At the DFT-r2SCAN level, the Pd_{Al} defect in CuAu-I Ga0.5Al0.5As (ordered alloy) shows a nearest-neighbour distance dNN of Pd (neighbour: As), charge -2 of 2.43 Å and a Pd dopant offset from the lattice site at q = -2 of 0.03 Å.